formula & space group & system & theory & density of electronic states g(E) within roughly 0.2 eV on either side of the Fermi level [states/eV per atom] \\
\hline
rutile-type RuO$_{2}$ & - & (100) surface, 11.2 Å film & GGA-PBE & 0.623 \\
LiHg$_{3}$ & P6$_{3}$/mmc & - & WC & 0.282 \\
ordered Ba$_{0.2}$Sr$_{0.8}$ & R$\bar{3}$m & (10$\bar{1}$1) surface, 10.9 Å film & GGA-PBEsol & 1.614 \\
1T-TiSe$_{2}$ & - & atomically thin sheet, 1 layer & LDA & 0.316 \\
HfTiSi2 & Pmn21 & (100) surface, 9.2 Å film & r²SCAN & 0.415 \\
ordered Zr$_{0.4}$Ti$_{0.6}$N & C2/m & - & GGA-PBE & 0.407 \\
AlCu & P4/mmm & (110) surface, 9.8 Å film & GGA-PBEsol & 0.387 \\
Ti$_{2}$NbCN$_{2}$ & Immm & (001) surface, 18.3 Å film & GGA-PBE & 0.428 \\